Computed values

| formula | symmetry | method | result |
|---|---|---|---|
| Zn3B7O13Cl | F-43c | r²SCAN | density 3.93 g/cm³ |
| MgO2 | Pa-3, cubic | r²SCAN shifted to the HSE06 gap | onset of direct absorption at 10 per μm 6.64 eV; direct absorption at 589 nm 0.00 per μm; efficiency of an ideal solar cell 0.5 μm thick by direct absorption 0.0 % |
| La6Ru2Sn | C2/m, monoclinic | r²SCAN | resistivity times mean free path along worst axis 29.7 ×10⁻¹⁶ Ω m² |
| LaZrNi2 | P4/mmm, tetragonal | r²SCAN | mean Bader charge (La) 1.07 e; mean Bader charge (Zr) 1.44 e; mean Bader charge (Ni) -1.25 e |
| C14H12ClCuN2O4 | C2/c, monoclinic | r²SCAN+rVV10 shifted to the HSE06 gap | refractive index at long wavelengths 1.82; electronic permittivity 3.33; refractive index at 589 nm 1.91; birefringence at long wavelengths 0.427; birefringence at 589 nm 0.541; onset of direct absorption at 1 per μm 2.49 eV |
| SrIrP | P213, cubic | r²SCAN | bulk modulus 108 GPa |
| BaLaSb | I4/mmm, tetragonal | r²SCAN+rVV10 | shear modulus 17.2 GPa; Young's modulus 44.3 GPa; Poisson ratio 0.29; density 5.81 g/cm³; hydrostatic bulk modulus 34.5 GPa; universal anisotropy index 0.31 |
| C24H20N2O6 | P-1, triclinic | r²SCAN+rVV10 shifted to the HSE06 gap | refractive index at long wavelengths 1.82; electronic permittivity 3.32; refractive index at 589 nm 1.88; birefringence at long wavelengths 0.521; birefringence at 589 nm 0.598; Abbe number 17 |